DFT results

calcium lanthanum tantalum oxide Ca2LaTaO6 in R-3, #148 by GGA-PBEsol → softest optical mode frequency at q = 0 (negative if unstable) 117.1 cm⁻¹
Ca2GeSe3 in P-3m1 by GGA-PBEsol → softest optical mode frequency at q = 0 (negative if unstable) 63.51 cm⁻¹, ε∞ (isotropic average) 8.891, mean long-wavelength refractive index 2.982
ZnLaCoAl2 intermetallic in P4/mmm, #123 by HSE (remark: doubtful: it includes the strain energy of another functional's geometry) → heat of formation -0.35 eV per atom
potassium lithium cadmium oxide KLiCdO2 in P3m1, #156 by GGA-PBEsol (remark: doubtful) → low-frequency dielectric constant 10.4
calcium aluminum selenide Ca2Al2Se5 in Ima2, #46 by r2SCAN+D4 (remark: doubtful) → ε∞ (isotropic average) 6.114, mean long-wavelength refractive index 2.473
ilmenite-type LiNbO3 in R-3, #148, +1% biaxial strain in the (0001) plane by PBEsol+DMFT → largest long-lived d-shell local moment in the paramagnetic state 0.000 μ_B, maximum equal-time d-shell moment 1.365 μ_B
ordered In0.4Al0.6N in R3m, #160, at 20 GPa by DSH+SOC → calculated lowest direct bandgap 2.811 eV
Mg2Zn2OTe3 in Cm, #8 by GGA-PBEsol → heat of formation -0.81 eV per atom
AgCr2BiF8 in I422 by r2SCAN+rVV10 → average volume per atom 13.7 Å^3/atom
LaRhSn3 intermetallic in I4mm, #107 by GGA-PBEsol → density of electronic states g(E) within roughly 0.2 eV on either side of the Fermi level 0.369 states/eV per atom, Voigt–Reuss–Hill shear modulus 28.92 GPa, Hill-averaged Young's modulus 77.97 GPa, elastic constant C11 138.8 GPa, elastic constant C12 52.43 GPa, elastic constant C13 63.91 GPa
CaPtCN in P4/nmm, #129, on the lattice of CaNiCN by r²SCAN → density of electronic states g(E) within roughly 0.2 eV on either side of the Fermi level 0.168 states/eV per atom
t-HfO2, -1.5% biaxial strain in the (110) plane by r²SCAN → strain component in the direction normal to (110) 0.592 %
Cs2PtF2Br2 in Pmm2, #25 by GGA-PBEsol → average volume per atom 30.8 Å^3/atom
Mn5Fe intermetallic in P-62m, #189, +3.38% shear strain between [11-20] and [1-100] by GGA-PBEsol → calculated energy gap 0.00 eV
Mg5GaSn intermetallic in P4/mmm, #123 by r²SCAN → average volume per atom 22.0 Å^3/atom
TiNb2Al9 in Fmmm, at 2.5 GPa by PET-OMat-S (machine-learned potential) → softest optical mode frequency at q = 0 (negative if unstable) 121.5 cm⁻¹
Sn4Ge3Pb3 in R3m, #160 by HSE → density of electronic states g(E) within roughly 0.4 eV on either side of the Fermi level 0.110 states/eV per atom
CsZnSb in R3m by TPSSh → calculated lowest direct bandgap 1.117 eV
Rb2NbCl3F in Immm, #71 by GGA-PBEsol → Debye temperature (elastic) 222.8 K
AgLi2AsS4 in I-42m, #121 by r²SCAN (remark: without LO-TO splitting) → top zone-centre optical mode 397 cm⁻¹
ordered Mg0.8Zn0.2S in I4/m, #87 by HSE → softest optical mode frequency at q = 0 (negative if unstable) 47.69 cm⁻¹
SrB2Te4 in Cccm, #66 by PET-OMAD-S+D3(BJ) (machine-learned potential) → heat of formation -0.23 eV per atom
lithium beryllium arsenide LiBeAs in P4/nmm, #129, +1.5% biaxial strain in the (100) plane by PET-OMat-S (machine-learned potential) → E_strained − E_unstrained 2.959 meV per atom, mean biaxial stress (tension positive) 2.085 GPa
YNi3Zn2 intermetallic in P6/mmm, #191, on the lattice of YNi3Cu2 by DFT-LDA → density of electronic states g(E) within roughly 0.2 eV on either side of the Fermi level 0.502 states/eV per atom, maximum spin magnetic moment on a single atom 0.000 μ_B